Simulation summary

## Mg4TiSiO8 in P3m1, no. 156
GGA-PBEsol results
hole mass (harmonic mean over directions): 2.875 m_e

## MgZnO2 in Cm, no. 8, +4.5% strain applied along the [001] axis
r²SCAN results
hole mass (harmonic mean over directions): 0.976 m_e

## Zr2HfTiO8 in P1
DFT-LDA results
hole mass (harmonic mean over directions): 2.844 m_e

## Ag2TaNbO6 in R3, no. 146, -2% (0001) biaxial strain
GGA-PBEsol results
hole mass (harmonic mean over directions): 1.417 m_e
energy relative to the unstrained cell: 7.920 meV/atom
mean in-plane stress, positive in tension: -5.220 GPa